hexagonal Ga6Ni4Y in #187, neutral gallium vacancy (12-fold site), calculated in a cell of 33 atoms by r²SCAN => average outward movement of the atoms coordinating the defect site -0.026 angstrom, largest host-atom relaxation distance 0.128 angstrom
Bi2O2Te in I4/mmm, Ge substituting for Te, 1 in 5 by PBEsol => average DOS within approximately ±0.4 eV of the Fermi level 0.087 states/eV per atom
cubic Ni4ScMg in #216, manganese-on-nickel substitution, 1/16 substitution by r2SCAN+rVV10 (remark: doubtful: it includes the strain energy of another functional's geometry) => ΔE_sub 0.19 eV
Ti3CuAl2 in P2/m, (001) surface, 20.5 Å film by r²SCAN => specific surface energy 1.90 J/m2
NiPd2Pt2Fe4, slab model of the (100) surface, around 11 Å in thickness, indices relative to the ordered structure's axes by PBEsol => net magnetization 1.53 μ_B/atom
rhombohedral Ga7P6Sb in #160, neutral gallium vacancy (site 4 of 7), 42-atom host supercell, chemical potentials taken from the elemental phases by r²SCAN => formation enthalpy 4.41 eV
monoclinic CuNiCa3 in #11 by PET-OMat-S (machine-learned potential) => K_0 34 GPa
rock salt CrN, magnesium-on-chromium substitution, 1/16 substitution by r²SCAN (remark: not the ground state; doubtful) => total magnetic moment per cell 43.46 μ_B
Zn8SSe7 in P3m1, neutral Zn vacancy (site 3 of 8), 48-atom cell by r²SCAN => average outward movement of the atoms coordinating the defect site -0.108 angstrom, largest host-atom relaxation distance 0.136 angstrom
Sc10Sb3As3 in P-62m, neutral Sc-on-As antisite, 32-atom cell, from the pure elements by HSE06 (remark: doubtful: it includes the strain energy of another functional's geometry) => formation enthalpy 4.03 eV
triclinic ZnMg4STe2Se2 in #1 by HSE06 => mean atomic volume 27.4 Å³/atom
BaSr2Ag6 in P6/mmm by HISS => average DOS within approximately ±0.2 eV of the Fermi level 0.325 states/eV per atom
(100) monoclinic CdK2SbH surface in #11, 14.1 Å thick by HSE06 => height difference between the highest and lowest nuclei in the film 12.50 angstrom, shortest interatomic distance 1.906 angstrom
Sn2ZnHf6, slab model of the (10-10) surface, thickness ≈ 13 Å, indices referred to the ordered cell, Sb substituted for the outermost Sn by PBEsol => mean distance to the closest neighbouring atom 2.801 angstrom, out-of-plane distance between the outermost atoms 11.25 angstrom, distance from a substituent to the closest unsubstituted atom of the slab 2.914 angstrom
monoclinic AlInTe3 in #9 by N12-SX => calculated VBM–CBM gap 1.62 eV
tetragonal Pd2Ti3 in #123 by PBEsol => average DOS within approximately ±0.2 eV of the Fermi level 1.126 states/eV per atom, G_Hill 56.88 GPa, Young's modulus (Voigt–Reuss–Hill average) 152.5 GPa, elastic stiffness coefficient c11 238.3 GPa, elastic stiffness coefficient c12 92.12 GPa, elastic stiffness coefficient c13 140.5 GPa